Computed values

Q: What does RPBE give for CF on θ = 0.25 ML O (fcc hollows, 2×2) on Ir(111) (coverage 0.98 × 10¹⁴ cm⁻², molecular state) (remark: at best metastable, as a reacted form is lower in r2SCAN+rVV10; a bond of the surface opens)?
A: The shortest bond from adsorbate C to surface Ir is 1.98 Å.